DFT results

crystal; symmetry; case; measured; method; result
NaCl-type scandium arsenide; -; ε_biax = +2% in the (001) plane; -; PET-OMat-S (machine-learned potential); lowest optical phonon frequency at Γ (imaginary shown as negative) 189.0 cm⁻¹
ZnPb₂SnO₅; P3m1; ε_biax = -0.8% in the (0001) plane; -; rev-vdW-DF2; "unit-cell parameter a 3.324 Å; lattice parameter c 14.95 Å; D_calc 7.876 g/cm3; mean nearest-neighbor separation 2.148 Å; smallest first-neighbour distance of tin 2.125 Å; d_max from Sn to its first coordination shell 2.184 Å"
L10 FeNi; -; -; "a = 2.533, c = 3.582 Å (tetrataenite, X-ray diffraction); FeNi (tetrataenite, P4/mmm): density = 8.28 g/cm³"; DFT-PBEsol; "D_calc 8.764 g/cm3; mean nearest-neighbor separation 2.475 Å; unit-cell parameter a 2.475 Å; lattice parameter c 3.542 Å; avg. NN distance at the Ni site (12 neighbors) 2.485 Å"
LaZrFe4Si4; C2/m; -; -; DFT-PBE; density of states within about 0.2 eV of the Fermi energy 0.786 states/eV per atom